Computed values

PBE gives InH<sub>2</sub>F [No. 123] a volume per atom of 15.7 Å3/atom.
PBE predicts that NiCo<sub>3</sub>Si<sub>8</sub> [No. 12] has a volume per atom of 13.0 Å3/atom.
GFN1-xTB (tight binding) gives AlGa<sub>5</sub>As<sub>6</sub> [No. 8] a volume per atom of 23.6 Å3/atom.
PET-OMat-S (machine-learned potential) predicts that Ni<sub>3</sub>PdPt<sub>2</sub>Fe<sub>2</sub> [No. 25] ([001] axis strained uniaxially by -3%) has a volume per atom of 12.7 Å3/atom.